Simulation summary

harmonic transition-state theory on r²SCAN+rVV10//rev-vdW-DF2 gives the reaction Mo(CH2CHCH2)* → Mo* + CH2CHCH2* on Mo(110) (remark: the same calculation in rev-vdW-DF2 missed its lab check on barriers) a log10 of the forward rate constant in s⁻¹ at 200 °C of 6.8, a log10 of the forward rate constant in s⁻¹ at 300 °C of 7.8, a log10 of the forward rate constant in s⁻¹ at 400 °C of 8.5 and a log10 of the reverse rate constant in s⁻¹ at 300 °C, per site at unit coverages of 6.5.
harmonic transition-state theory on optB88-vdW//rev-vdW-DF2 gives CH3C(C)C(C)CH* → CH2C(C)C(C)CH* + H* on Ru(10-11) (remark: the same calculation in rev-vdW-DF2 missed its lab check on barriers) a log10 of the forward rate constant in s⁻¹ at 200 °C of 7.1, a log10 of the forward rate constant in s⁻¹ at 300 °C of 8.0, a log10 of the forward rate constant in s⁻¹ at 400 °C of 8.7 and a log10 of the reverse rate constant in s⁻¹ at 300 °C, per site at unit coverages of 6.2.